DFT results

Q: What does hybrid DFT (HSE06) give for the (100) surface of Sc5Co (C2/m) (10.1 Å film)?
A: The workfunction is 3.17 eV.

Task: estimate the PET-OMat-S+D3(BJ) (machine-learned potential) result for Ga5As4Sb (I-4).
Answer: C44 49.02 GPa, polycrystalline Poisson's ratio ν (Hill average) 0.247, empirical Vickers hardness estimate 5.713 GPa, speed of sound (longitudinal, polycrystalline) 4.599 km/s, polycrystalline shear wave velocity 2.667 km/s and elastic-constant Debye temperature TD 305.3 K

Task: estimate the vdW-DF-C09 result for a neutral Pt monovacancy (v(Pt)) (site 3 of 4) in Pt₄VSSe₉ (P3m1) (45-atom supercell, elemental reference states) (remark: doubtful: it includes the strain energy of another functional's geometry).
Answer: E_f 2.55 eV

Q: What does hybrid DFT (HSE06) give for cadmium indium vanadium arsenide (Cd₂InVAs₄) (I4̄)?
A: The DOS within ~0.4 eV of EF is 0.065 states/eV per atom.

Q: What does DFT (r2SCAN) give for a (100) slab of potassium lithium sulfide (KLiS) (P4/nmm) (t_film = 8.5 Å)?
A: The IP is 4.06 eV.

Task: estimate the optB86b-vdW result for a (101) slab of magnesium gallium telluride (MgGa₂Te₄) (I4̄2m) (t_film = 21.4 Å).
Answer: IP 5.47 eV

Task: estimate the DFT (PBEsol) result for P at the C position (P(C)) in strontium iridium gold carbide (Sr₂IrAuC) (P4/mmm) (1-in-6 replacement).
Answer: substitution energy -0.90 eV

Task: estimate the mBEEF result for Zr at the Ti position (Zr(Ti)) in titanium niobium nitride (Ti₃NbN₄) (Pm3̄m) (1-in-12 replacement) (remark: doubtful: it includes the strain energy of another functional's geometry).
Answer: substitution energy 0.16 eV

Q: What does SCAN+rVV10 give for a film, in (0001) orientation, of intermetallic Rh₂In₃ (~11 Å thick, outermost In replaced by Ga)?
A: The workfunction is 4.85 eV.

Task: estimate the rev-vdW-DF2 result for a (112̄0) slab of B₂PSb (R3m) (t_film = 6.9 Å) (remark: doubtful: it includes the strain energy of another functional's geometry).
Answer: γ_surf 1.24 J/m^2

Q: What does mTASK give for Hg₂Cd₃ZnS₄Se₂ (P1)?
A: The hole eff. mass (directional harmonic avg.) is 0.360 mₑ.

Task: estimate the DFT (PBEsol) result for the neutral N self-interstitial (Nᵢ) in zirconium titanium nitride (Zr₄TiN₅) (I4/m) (30-atom simulation cell).
Answer: DOS within ~0.4 eV of EF 0.338 states/eV per atom

Task: estimate the hybrid DFT (HSE06) result for a neutral Cd vacancy in CdZn3Se2Te2 (Pmm2) (32-atom cell).
Answer: computed max. energy gap near EF 0.983 eV

Q: What does hybrid DFT (HSE06) give for a (001) slab of intermetallic Pt₂AuAg₈ (C2/m) (t_film = 12.2 Å)?
A: The computed E_gap is 0.00 eV.

Task: estimate the MS0 result for a (001) slab of barium tin sulfide (BaSnS₃) (Pnma) (t_film = 14.5 Å).
Answer: EA 3.47 eV

Task: estimate the r2SCAN+rVV10 result for Sb substituting for Te (next to 1 Hg and 3 Zn) in HgZn3SeTe3 (P3m1) (1 in 12).
Answer: substitution energy 1.14 eV

Task: estimate the DFT (PBEsol) result for a film, in (010) orientation, of platinum cobalt germanide (PtCoGe) (slab thickness of about 9 Å, indexed in the ordered cell, Co atoms nearest the surface replaced with Ir).
Answer: mean nearest-neighbour distance 2.408 Å, z_max − z_min of the atomic positions 7.880 Å and dNN between a substituted site and the rest of the film 2.440 Å

Q: What does r2SCAN+SOC give for the (001) surface of BaSrGe3 (Cmcm) (6.3 Å film) (remark: doubtful: it includes the strain energy of another functional's geometry)?
A: The γ_surf is 0.58 J/m^2.

Q: What does hybrid DFT (HSE06) give for Y at the W position (Y(W)) (site 2 of 2) in monoclinic tungstic oxide (P2₁/c) (1-in-8 replacement) (remark: doubtful: the cell isn't fully relaxed)?
A: The substitution energy is 3.83 eV.

Task: estimate the r2SCAN+D3(BJ)-ATM result for a neutral Zr monovacancy (V(Zr)) in zirconium titanium carbide (ZrTi₃C₂) (P3̄m1) (36-atom simulation cell) (remark: doubtful: the average over energy may be far from the value at the Fermi level itself, and can even change the other way).
Answer: DOS within ~0.4 eV of EF 0.791 states/eV per atom

Q: What does DFT-LDA give for neutral Zr on the Rh site (Zr(Rh)) in intermetallic Zr₂MoRh (Fm3̄m) (32-atom simulation cell) (remark: doubtful)?
A: The DOS within ~0.4 eV of EF is 0.738 states/eV per atom.

Task: estimate the HSE12 result for La4Ge3 (I-43d) (remark: doubtful).
Answer: DOS within ~0.4 eV of EF 0.263 states/eV per atom

Q: What does DFT (r2SCAN) give for tantalum niobium germanide (TaNb₂Ge₆) (C222)?
A: The lattice parameter a is 4.975 Å, the cell parameter along the b axis is 8.620 Å, the c-axis lattice parameter is 6.764 Å, the crystal density is 9.188 g cm⁻³, the mean nearest-neighbour distance is 2.664 Å and the minimum interatomic distance is 2.657 Å.

Q: What does WC give for the (100) surface of Li4OBr2 (I4/mmm) (7.8 Å film) (remark: doubtful: it includes the strain energy of another functional's geometry)?
A: The γ_surf is 0.38 J/m^2.

Task: estimate the hybrid DFT (HSE06) result for cesium potassium bromide (CsK₂Br₃) (Immm).
Answer: computed E_gap 5.40 eV

Task: estimate the DFT (r2SCAN) result for a neutral In monovacancy (V(In)) (next to 2 P and 2 Sb) in In₆NPSb₄ (Pmm2) (24-atom simulation cell).
Answer: mean outward NN displacement Δr around the defect -0.278 Å and largest atomic shift in the host crystal 0.358 Å

Q: What does MACE-MPA-0 (machine-learned potential) give for lanthanum silver silicide (La₂AgSi₃) (P6̄m2)?
A: The volume per atom is 22.8 Å³/atom.

Task: estimate the optB86b-vdW result for Pd substituting for Li in ferroelectric LiNbO3 (R3c) (1 in 14).
Answer: total spin moment per cell 0.999 μ_B and largest local magnetic moment (spin contribution) 0.734 μ_B

Task: estimate the PBEsol+D3(BJ) result for a (110) slab of calcium squarate (CaC₄O₄) (I4₁/amd) (t_film = 4.9 Å) (remark: doubtful: it includes the strain energy of another functional's geometry).
Answer: γ_surf 0.56 J/m^2

Q: What does r2SCAN+rVV10 give for a (100) slab of intermetallic ZrMo₄ (I4/m) (t_film = 10.7 Å)?
A: The workfunction is 4.38 eV.

Task: estimate the DFT (PBEsol) result for the (101) surface of Ti4Ru5Si (P4/mmm) (11.9 Å film).
Answer: DOS within ~0.2 eV of EF 0.459 states/eV per atom

Q: What does DFT (PBEsol) give for Ga₃AlNPAs₂ (Cm)?
A: The G_VRH is 51.84 GPa, the VRH Young's modulus is 131.0 GPa, the mixing energy relative to Ga₄NPAs₂ and Al₄NPAs₂ in the I4̄2m structure is 0.064 meV atom⁻¹, the polycrystalline Poisson's ratio ν (Hill average) is 0.263, the empirical Vickers hardness estimate is 7.828 GPa and the speed of sound (longitudinal, polycrystalline) is 5.791 km/s.